Simulation summary

crystal & space group & system & functional & remark & result \\
\hline
Zn2BO4H & P21, No. 4 & valence-band holes & HSE06 + spin-orbit coupling & - & thermopower at 900 K for a doping level of 1e+18 cm⁻³ 818 μV/K; thermopower at 900 K for a doping level of 1e+19 cm⁻³ 620 μV/K; thermopower at 900 K for a doping level of 1e+20 cm⁻³ 421 μV/K; thermopower at 900 K for a doping level of 1e+21 cm⁻³ 222 μV/K \\
MgZn2Te3 & Cc & electrons & HSE06 + spin-orbit coupling & - & thermopower at 900 K for a doping level of 1e+18 cm⁻³ -416 μV/K; thermopower at 900 K for a doping level of 1e+19 cm⁻³ -234 μV/K; thermopower at 900 K for a doping level of 1e+20 cm⁻³ -146 μV/K \\
thortveitite-type indium digermanate & - & conduction-band electrons & HSE06 + spin-orbit coupling & - & thermopower at 900 K for a doping level of 1e+18 cm⁻³ -474 μV/K; thermopower at 900 K for a doping level of 1e+19 cm⁻³ -280 μV/K; thermopower at 900 K for a doping level of 1e+20 cm⁻³ -112 μV/K \\
AgMnO4 & P21/c & electrons & HSE06 + spin-orbit coupling & - & thermopower at 900 K for a doping level of 1e+18 cm⁻³ -748 μV/K; thermopower at 900 K for a doping level of 1e+19 cm⁻³ -598 μV/K; thermopower at 900 K for a doping level of 1e+20 cm⁻³ -400 μV/K; thermopower at 900 K for a doping level of 1e+21 cm⁻³ -203 μV/K \\
Pd2La2O5 & P42/m, No. 84 & conduction-band electrons & HSE06 + spin-orbit coupling & - & thermopower at 900 K for a doping level of 1e+18 cm⁻³ -737 μV/K; thermopower at 900 K for a doping level of 1e+19 cm⁻³ -539 μV/K; thermopower at 900 K for a doping level of 1e+20 cm⁻³ -343 μV/K; thermopower at 900 K for a doping level of 1e+21 cm⁻³ -158 μV/K \\
AlGaSrSe4 & P4/nbm, No. 125 & conduction-band electrons & r2SCAN + spin-orbit coupling & - & thermopower at 900 K for a doping level of 1e+18 cm⁻³ -518 μV/K; thermopower at 900 K for a doping level of 1e+19 cm⁻³ -324 μV/K; thermopower at 900 K for a doping level of 1e+20 cm⁻³ -158 μV/K \\
NbInBa4O8 & Cmmm, No. 65 & conduction-band electrons & r2SCAN + spin-orbit coupling & - & thermopower at 900 K for a doping level of 1e+18 cm⁻³ -731 μV/K; thermopower at 900 K for a doping level of 1e+19 cm⁻³ -533 μV/K; thermopower at 900 K for a doping level of 1e+20 cm⁻³ -338 μV/K; thermopower at 900 K for a doping level of 1e+21 cm⁻³ -164 μV/K \\
AlRhFeTi & F-43m, No. 216 & valence-band holes & r2SCAN + spin-orbit coupling & The undoped crystal's own electrons and holes change the coefficient by 10 μV/K or more up to 10¹⁹ per cm³ at 600 K and up to 10²⁰ at 900 K, and the second set's often at heavier doping and lower temperature too. Those values hang on the gap, and on giving electrons and holes the same relaxation time. HSE06 gives these bands a gap of 1.28 eV & thermopower at 900 K for a doping level of 1e+18 cm⁻³ 58 μV/K; thermopower at 900 K for a doping level of 1e+19 cm⁻³ 85 μV/K; thermopower at 900 K for a doping level of 1e+20 cm⁻³ 193 μV/K; thermopower at 900 K for a doping level of 1e+21 cm⁻³ 99 μV/K \\
KY(BH4)4 (potassium yttrium borohydride) & Cmcm, No. 63 & valence-band holes & r2SCAN + spin-orbit coupling & - & thermopower at 900 K for a doping level of 1e+18 cm⁻³ 829 μV/K; thermopower at 900 K for a doping level of 1e+19 cm⁻³ 631 μV/K; thermopower at 900 K for a doping level of 1e+20 cm⁻³ 432 μV/K; thermopower at 900 K for a doping level of 1e+21 cm⁻³ 236 μV/K \\
B2 OsHf & - & conduction-band electrons & r2SCAN + spin-orbit coupling & The undoped crystal's own electrons and holes change the coefficient by 10 μV/K or more up to 10²¹ per cm³ at 300 K, up to 10²¹ at 600 K and up to 10²¹ at 900 K, and the second set's often at heavier doping and lower temperature too. Those values, of which some even have their sign reversed, hang on the overlap, and on giving electrons and holes the same relaxation time. HSE06 gives these bands no gap & thermopower at 900 K for a doping level of 1e+18 cm⁻³ 14 μV/K; thermopower at 900 K for a doping level of 1e+19 cm⁻³ 14 μV/K; thermopower at 900 K for a doping level of 1e+20 cm⁻³ 14 μV/K; thermopower at 900 K for a doping level of 1e+21 cm⁻³ 10 μV/K \\
LaSF & P4/nmm & holes & HSE06 + spin-orbit coupling & - & thermopower at 900 K for a doping level of 1e+18 cm⁻³ 758 μV/K; thermopower at 900 K for a doping level of 1e+19 cm⁻³ 560 μV/K; thermopower at 900 K for a doping level of 1e+20 cm⁻³ 364 μV/K; thermopower at 900 K for a doping level of 1e+21 cm⁻³ 184 μV/K \\
trigonal potassium lithium sulphate & - & valence-band holes & r2SCAN + spin-orbit coupling & - & thermopower at 900 K for a doping level of 1e+18 cm⁻³ 860 μV/K; thermopower at 900 K for a doping level of 1e+19 cm⁻³ 662 μV/K; thermopower at 900 K for a doping level of 1e+20 cm⁻³ 463 μV/K; thermopower at 900 K for a doping level of 1e+21 cm⁻³ 264 μV/K \\